DFT results

DFT (PBEsol) gives In4AlAsSb4 (#160) a volume per atom of 32.2 Å³ per atom.
evGW@r2SCAN gives Rb4HCl2Br (P2/m) a computed energy band gap of 6.97 eV.